Computed values

MgZn3Se2Te2 [P3m1] / PBEsol+U+D3(BJ)+SOC / volume: 25.5 Å^3/atom
HfSn2Te6 [P-3m1], (0001)-plane biaxial strain: +2% / rVV10 / volume: 33.2 Å^3/atom